DFT results

* CuGaMg3PdY3 (P-6): r2SCAN width of the photon-energy range with hyperbolic dispersion 0.00 eV, average interband contribution to Im(ε) in the 800–2500 nm range 36
* Ag2F6GaLi (P21/c): r2SCAN energy above the hull (EAH) 0.0 meV per atom, E_coh 3.85 eV per atom, mass density 5.81 g/cm^3
* NiP4O11 (P21/c): r2SCAN+U electron DOS effective mass 15 m_0, effective conduction band density of states (300 K) 1.4e+21 per cm³, gap to the next-higher conduction band in the same spin channel 0.00 eV, exchange splitting between the conduction band minima of the two spin channels 0.54 eV, mh* 37 m_0, m*_DOS,h 14 m_0
* Fe15Ge (Cmmm): r2SCAN NN Fe–Fe separation 2.45 Å, distance between the nearest iron and germanium atoms 2.49 Å
* Ga2PdPt2Y (P-3m1): r2SCAN electric field gradient Vzz at Y -3.87 ×10²¹ V/m², EFG asymmetry (Y) 0.00, electric field gradient Vzz at Pd 1.89 ×10²¹ V/m², EFG asymmetry (Pd) 0.00, Pd NQCC (absolute value) 30.1 MHz, highest-frequency Pd NQR line 9.03 MHz
* Ca2Ga2Ni (C2/m): r2SCAN real part of the relative permittivity at 633 nm -7.8, ε2 at 633 nm 18
* Ag4Al3Zn2 (C2/m): r2SCAN elastic constant C11 180 GPa, elastic constant C12 70.4 GPa, elastic constant C13 75.3 GPa, elastic constant C22 130 GPa, elastic constant C23 67.1 GPa, elastic constant C33 160 GPa
* Sc6P3TeS2 (C2/m): r2SCAN interband part of Im ε(ω) at a photon energy of 0.5 eV 13, interband part of Im ε(ω) at a photon energy of 0.75 eV 4.2, interband part of Im ε(ω) at a photon energy of 1 eV 4.4, interband part of Im ε(ω) at a photon energy of 1.25 eV 4.7, interband part of Im ε(ω) at a photon energy of 1.5 eV 3.6, interband part of Im ε(ω) at a photon energy of 2 eV 5.6
* CaCo3P2 (C2/m): r2SCAN distance between the nearest cobalt and phosphorus atoms 2.18 Å, distance between the nearest calcium and phosphorus atoms 2.95 Å
* LaNiRhGa2 (P4/nmm): r2SCAN Bader volume averaged over La sites 21.3 Å3, Bader volume averaged over Ni sites 15.6 Å3, Bader volume averaged over Rh sites 22.5 Å3, Bader volume averaged over Ga sites 15.8 Å3
* Ag3Co4O12Y (Im-3): r2SCAN+U distance between the nearest cobalt and oxygen atoms 1.91 Å, distance between the nearest silver and oxygen atoms 2.01 Å, distance between the nearest yttrium and oxygen atoms 2.50 Å
* Cl6NbRb2 (I4/mmm): r2SCAN+rVV10 rubidium 4p occupation number per atom 6.0, band center ε_4p − E_VBM of occupied Rb states -10.84 eV, niobium 4d occupation number per atom 3.5, chlorine 3p occupation number per atom 5.5, band center ε_3p − E_VBM of occupied Cl states -3.77 eV
* C9H8O2S (P21): r2SCAN+rVV10 sulfur 3p occupation number per atom 1.7, band center ε_3p − E_VBM of occupied S states -6.59 eV
* NdPdSn (Pnma): r2SCAN ρλ along the worst axis 26.0 ×10⁻¹⁶ Ω m²
* Fe3Ru (P4/mmm): r2SCAN NN Fe–Fe separation 2.50 Å, distance between the nearest iron and ruthenium atoms 2.55 Å
* CsRb2CdCl5 (I4/mcm): r2SCAN+rVV10 mh (∥ ab) 15 m_0, hole eff. mass (c direction) 3.2 m_0